First-principles data

r²SCAN+rVV10 gives ZnInGaSe4 (I-4, No. 82) (at 600 K) a cubic-to-harmonic force ratio in percent at classical thermal displacements of 27, a four-phonon scattering as a percentage of all scattering of heat-carrying phonons of 15 and an off-diagonal contribution to lattice thermal conductivity in percent of 3.
r2SCAN predicts that AlSnO(BO3) (Pnma, No. 62) (at 300 K) has a cubic-to-harmonic force ratio in percent at classical thermal displacements of 12, a four-phonon scattering as a percentage of all scattering of heat-carrying phonons of 4 and an off-diagonal contribution to lattice thermal conductivity in percent of 6.
r²SCAN+U predicts that Ba4LaMn3O12 (R-3m, No. 166) (at 300 K) has a cubic-to-harmonic force ratio in percent at classical thermal displacements of 17, a four-phonon scattering as a percentage of all scattering of heat-carrying phonons of 19 and an off-diagonal contribution to lattice thermal conductivity in percent of 28.
r²SCAN+rVV10 predicts that Ba5In4Te4S7 (Imm2, No. 44) (at 300 K) has a cubic-to-harmonic force ratio in percent at classical thermal displacements of 20, a four-phonon scattering as a percentage of all scattering of heat-carrying phonons of 12 and an off-diagonal contribution to lattice thermal conductivity in percent of 8.
r²SCAN+U gives CoSnTeO6 (P-31c) (at 300 K) a cubic-to-harmonic force ratio in percent at classical thermal displacements of 12, a four-phonon scattering as a percentage of all scattering of heat-carrying phonons of 6 and an off-diagonal contribution to lattice thermal conductivity in percent of 3.
r²SCAN+U predicts that MnAlO3 (P-1, No. 2) (at 300 K) has a cubic-to-harmonic force ratio in percent at classical thermal displacements of 13, a four-phonon scattering as a percentage of all scattering of heat-carrying phonons of 4 and an off-diagonal contribution to lattice thermal conductivity in percent of 2.
r2SCAN gives Ba2SrIrO6 (C2/m, No. 12) (at 300 K) a cubic-to-harmonic force ratio in percent at classical thermal displacements of 16, a four-phonon scattering as a percentage of all scattering of heat-carrying phonons of 25 and an off-diagonal contribution to lattice thermal conductivity in percent of 24.
r2SCAN predicts that CaMg2Ga2N4 (Cm, No. 8) (at 300 K) has a cubic-to-harmonic force ratio in percent at classical thermal displacements of 16, a four-phonon scattering as a percentage of all scattering of heat-carrying phonons of 5 and an off-diagonal contribution to lattice thermal conductivity in percent of 2.